GGA-PBE gives RuO2 (Pa-3) a Ru spin magnetic moment ms of 0.00 μ_B.

HSE gives B2 RuGa (Pm-3m) a Ru spin magnetic moment ms of 0.22 μ_B.